Within r2SCAN+rVV10, the (0001) surface of trigonal Sn2As2Se5 (P-3m1, trigonal) is found to have a surface energy γ of 0.2 J/m2.